Relaxed structures from a DFT study of the aqueous cleavage of the Mo-N bond of MoO2(OH)-NHMoO2OH (a cluster model of the oxidised surface of a nitride of Mo) by HF; 3 further explicit waters

They can include metastable forms and fragments. Learned potentials proposed many of the starting structures.

The reactants' complex (1 F, 10 H, 2 Mo, 1 N and 9 O atoms, singlet), relaxed in B3LYP-D4 in a continuum of water:
23
pbc="F F F"
O -1.628 -1.233 -0.723
Mo -0.936 -2.028 0.648
O -1.897 -3.379 1.094
O 0.687 -2.532 0.323
N -0.896 -0.677 2.277
Mo -0.221 1.293 1.971
O 1.275 1.235 1.108
O 0.024 2.023 3.497
O -1.441 2.157 1.079
F -1.844 2.941 -1.213
O -0.664 0.713 -2.401
O 2.424 -1.62 -1.566
O 1.676 0.811 -1.474
H 1.557 1.017 -0.5
H -1.851 -0.621 2.666
H -0.318 -1.102 3.019
H -1.127 1.527 -2.115
H -1.063 -0.008 -1.856
H 1.847 -2.03 -0.875
H 3.335 -1.768 -1.267
H 2.033 -0.158 -1.525
H -1.683 2.641 -0.283
H 0.711 0.798 -1.886

The products' complex (1 F, 10 H, 2 Mo, 1 N and 9 O atoms, singlet), relaxed in B3LYP-D4 in a continuum of water:
23
pbc="F F F"
O -1.643 -1.085 1.389
Mo -1.772 0.694 0.812
O -3.44 1.001 0.888
O -0.969 1.571 2.023
N -1.518 2.475 -0.526
Mo 2.303 -1.244 1.263
O 0.858 -1.664 2.125
O 2.265 0.447 0.898
O 2.309 -2.117 -0.229
F 3.835 -1.659 2.296
O -0.867 -0.024 -0.933
O 1.27 1.305 -1.51
O -0.253 -2.519 -1.219
H 1.801 0.987 -2.256
H -0.536 2.65 -0.766
H -2.031 2.374 -1.406
H -1.873 3.315 -0.059
H -0.039 0.466 -1.267
H -0.677 -1.023 -1.003
H -0.738 -1.397 1.675
H 1.772 1.058 -0.698
H -0.735 -3.092 -0.603
H 0.676 -2.518 -0.894

An intermediate (1 F, 10 H, 2 Mo, 1 N and 9 O atoms, singlet), relaxed in B3LYP-D4 in a continuum of water:
23
pbc="F F F"
O 2.663 0.543 3.044
Mo 1.146 -0.2 2.699
O 0.069 0.027 4.025
O 1.368 -1.886 2.35
N 0.348 0.723 1
Mo -1.694 0.229 0.41
O -1.786 -1.21 1.294
O -2.279 1.421 1.463
O -1.212 1.953 -1.049
F -3.121 0.038 -0.833
O -0.558 -0.854 -1.155
O 0.506 0.966 -2.882
O 1.082 -2.71 -0.294
H 0.69 -3.596 -0.313
H 0.979 0.526 0.213
H -0.56 1.771 -1.773
H 0.388 1.74 1.142
H -0.093 -0.338 -1.857
H 0.065 -1.584 -0.845
H 0.289 0.97 -3.828
H 1.452 1.179 -2.828
H 1.212 -2.505 0.66
H -0.953 2.796 -0.644

The products' complex (1 F, 10 H, 2 Mo, 1 N and 9 O atoms, singlet), relaxed in B3LYP-D4 in a continuum of water:
23
pbc="F F F"
O -1.065 -0.634 1.268
Mo -1.688 0.798 0.254
O -3.033 0.194 -0.6
O -2.321 1.859 1.425
N -1.534 2.473 -1.217
Mo 2.864 -1.135 0.506
O 2.251 0.043 1.621
O 2.166 -0.8 -1.041
O 2.332 -2.7 1.013
F 4.755 -1.072 0.429
O -0.402 -0.076 -1.442
O 0.402 1.673 0.554
O -0.373 -2.998 0.359
H 1.067 1.087 1.004
H -0.927 3.234 -0.899
H -1.161 2.139 -2.11
H -2.457 2.878 -1.402
H -0.803 -0.875 -1.819
H 0.548 -0.308 -1.271
H -0.818 -1.539 0.893
H 0.42 2.522 1.023
H -0.801 -3.713 0.856
H 0.579 -3.052 0.596

The reactants' complex (1 F, 10 H, 2 Mo, 1 N and 9 O atoms, singlet), relaxed in B3LYP-D4 in a continuum of water:
23
pbc="F F F"
O 1.673 1.943 1.554
Mo 0.798 2.24 0.092
O 1.138 3.811 -0.512
O -0.907 2.052 0.361
N 1.414 0.798 -1.308
Mo -0.139 -0.453 -2.157
O -0.826 0.967 -2.801
O 0.682 -1.201 -3.431
O -1.639 -1.525 -1.835
F -2.839 -1.516 0.487
O 0.539 -1.507 -0.349
O 0.95 -0.682 2.105
O -1.703 -0.014 1.918
H 1.47 -1.254 2.69
H 2.17 0.228 -0.909
H -2.314 -0.839 1.146
H 1.822 1.302 -2.107
H 0.754 -1.143 0.568
H 0.029 -2.32 -0.195
H -0.81 -0.375 2.138
H 1.364 0.21 2.125
H -2.126 -1.518 -0.963
H -1.498 0.795 1.381

The reactants' complex (1 F, 10 H, 2 Mo, 1 N and 9 O atoms, singlet), relaxed in B3LYP-D4 in a continuum of water:
23
pbc="F F F"
O -0.49 -2.196 -2.352
Mo -0.128 -1.672 -0.556
O -0.807 -3.003 0.239
O 1.559 -1.82 -0.338
N -0.234 -0.376 1.219
Mo 0.809 1.495 1.373
O 1.795 1.916 0.012
O 1.434 2.134 2.839
O -0.722 2.336 1.114
F -2.31 2.011 -0.647
O -2.156 -0.651 -0.721
O 2.354 -0.206 1.785
O 0.393 0.279 -1.747
H -0.353 0.806 -2.076
H -1.223 -0.209 1.428
H 0.104 -0.995 1.965
H -2.232 0.336 -0.741
H -2.671 -0.977 -1.478
H 2.414 -0.847 1.046
H 3.25 0.144 1.915
H -0.166 -1.618 -3.064
H -1.627 2.193 0.102
H 1.005 0.92 -1.317

An intermediate (1 F, 10 H, 2 Mo, 1 N and 9 O atoms, singlet), relaxed in B3LYP-D4 in a continuum of water:
23
pbc="F F F"
O -0.307 -2.256 -3.561
Mo 0.234 -2.014 -1.942
O 1.949 -2.172 -1.862
O -0.511 -3.156 -0.87
N -0.403 -0.112 -1.311
Mo 1.009 1.522 -0.968
O -0.016 2.602 -1.789
O 2.167 1.072 -2.11
O 2.023 2.635 0.193
F -0.596 1.945 0.813
O 1.502 0.025 0.602
O -0.087 -1.763 1.637
O -1.981 0.35 1.953
H -0.883 -1.217 1.794
H -0.956 -0.265 -0.459
H -1.199 1.267 1.314
H -1.071 0.236 -2.008
H 2.006 0.404 1.34
H 0.895 -0.686 0.996
H -2.161 0.609 2.874
H -0.329 -2.38 0.917
H 1.564 3.086 0.923
H -2.851 0.269 1.524

An intermediate (1 F, 10 H, 2 Mo, 1 N and 9 O atoms, singlet), relaxed in B3LYP-D4 in a continuum of water:
23
pbc="F F F"
O -0.032 1.923 2.594
Mo 0.182 0.516 1.68
O -1.311 -0.314 1.763
O 1.355 -0.463 2.815
N -0.326 1.365 -0.242
Mo 0.285 0.492 -2.125
O 1.975 0.824 -1.872
O -0.251 1.586 -3.341
O 0.148 -1.121 -2.736
F -2.194 0.054 -1.808
O 0.764 -1.163 0.121
O -2.437 -1.735 -0.255
O 2.161 1.202 0.803
H 2.287 1.09 -0.174
H 0.057 2.319 -0.266
H -1.345 1.478 -0.242
H 0.198 -1.952 0.099
H -2.1 -1.344 0.588
H -3.362 -1.981 -0.093
H 1.679 -1.334 2.53
H 1.682 -1.476 0.076
H -2.34 -0.749 -1.144
H 2.927 0.784 1.229
